{"compound": "Li3LaAs2", "space_group": "Pmn2_1", "method": "DFT (r2SCAN)", "ρ_calc [g/cm^3]": 4.18, "formation energy with respect to competing phases [meV atom⁻¹]": 80, "cohesive energy Ec [eV/atom]": 3.50}
{"compound": "Li2CuAs", "space_group": "P63/mmc", "method": "rev-vdW-DF2", "magnetic moment [μ_B/atom]": 0.0}
{"compound": "Ag2ZnSiTe4", "space_group": "I-4", "method": "hybrid DFT (HSE06)", "calculated VBM–CBM gap [eV]": 1.6}
{"compound": "Zr3Ge2O10", "space_group": "I4_1/a", "method": "DFT (r2SCAN)", "B0 [GPa]": 222}
{"compound": "Ca2AgCd3As4", "space_group": "P-3m1", "system": "element: Ca", "method": "r²SCAN, initial state alone", "average Ca 2p3/2 binding energy in the initial-state approximation [eV]": 344.61, "largest initial-state Ca 2p3/2 core-level shift between any two sites [eV]": 0.04}
{"compound": "Hf3Al3C5", "space_group": "P6_3/mmc", "method": "DFT (r2SCAN)", "ρ_calc [g/cm^3]": 8.61, "formation energy with respect to competing phases [meV atom⁻¹]": -4, "cohesive energy Ec [eV/atom]": 6.92, "density of states at the Fermi level [per eV per atom]": 0.07}
{"compound": "Cr3Si-type Nb3Sb", "method": "DFT (r2SCAN)", "B0 [GPa]": 181}
{"compound": "Sc13N15", "space_group": "P4/mmm", "method": "DFT (r2SCAN)", "surface energy weighted by Wulff facet area fractions [J/m^2]": 0.42, "area fraction of the dominant facet family in the Wulff shape [%]": 78, "equilibrium morphology flatness": 6.95, "elongation of the equilibrium crystal habit": 1, "particle sphericity from the Wulff construction": 0.52, "E_form (5 nm NP) [eV/atom]": -1.906}
{"compound": "LaMoB4", "space_group": "Pbam", "method": "DFT (r2SCAN)", "formation enthalpy [eV/atom]": -0.5}
{"compound": "TlCa2W2ReO12", "space_group": "C2/c", "method": "DFT (r2SCAN)", "magnetic moment [μ_B/atom]": 0.0}
{"compound": "ScNiAs", "space_group": "Pnma", "method": "DFT (r2SCAN)", "B0 [GPa]": 138}
{"compound": "ordered Ge0.5Si0.5", "space_group": "R-3m", "lab value": "Ge0.5Si0.5 (alloy, amorphous): optical gap 1.45 eV (film, hydrogenated a-Si,Ge:H, about 50 at.% Ge, glow discharge, Tauc plot)", "method": "DD-RSH-CAM with spin-orbit coupling", "calculated VBM–CBM gap [eV]": 0.7}